compound  symmetry  method  remark  minimum optical phonon frequency ω_min at the Γ point (imaginary modes negative) [1/cm]
MnNiPdSe₆  P312  r2SCAN+rVV10  not the ground state  91.91
Ga₄Cd  C2/m  PET-OMat-S (machine-learned potential)  -  27.03